Computed values

[r²SCAN] La₆RuNi₄Al₃Sn [P6̄m2], neutral ruthenium on the aluminum site (Ru_Al), 30-atom host supercell, chemical potentials taken from the elemental phases: formation enthalpy = 0.93 eV